Computed values

r²SCAN run on Au5Ag6Zn (space group Immm), (001) facet, 6.0 Å slab finished: WF = 4.59 eV
GGA-PBEsol run on tetragonal perovskite lead titanate, Pb-site Re, 1 of 8 replaced finished: substitutional energy = 4.06 eV
GGA-PBEsol run on SrSb2 (space group P21/m), (010) facet, 13.0 Å slab finished: WF = 3.54 eV
PET-OMAD-S (machine-learned potential) run on Sc12Ir2TeSe3 (space group P-6) finished: G_VRH = 37.48 GPa, VRH-averaged elastic modulus E = 97.00 GPa, maximum zone-centre vibrational frequency of the computational cell = 275.5 cm-1, formation energy referenced to the P-62m phases of Sc6IrTe2 and Sc6IrSe2 = 2.755 meV per atom, Poisson's ratio (Hill) = 0.294, polycrystalline P-wave velocity = 4.642 km s⁻¹
BEEF-vdW run on Au12Ag3Zn (space group P4/mmm), neutral Au vacancy defect (site 1 of 5), 32 atoms/cell finished: density of states N(E) averaged over approximately EF ± 0.4 eV = 0.290 states/eV per atom
HSE run on Ga6N2P3As (space group P3m1), neutral P vacancy (site 1 of 3), 36-atom cell (remark: doubtful: the moment doesn't fit the electron count, so bands are partly filled on this k-mesh) finished: calculated energy gap between occupied and unoccupied states = 0.000 eV, cell spin magnetic moment = 1.5 μ_B, largest atomic spin magnetic moment = 0.263 μ_B
r2SCAN+SOC run on HfIrSn (space group F-43m), (110) surface, 8.9 Å film finished: WF = 4.13 eV
HISS run on YPo (space group Fm-3m), (001) facet, 6.2 Å slab (remark: doubtful: it includes the strain energy of another functional's geometry) finished: surface energy σ = 0.13 J m-2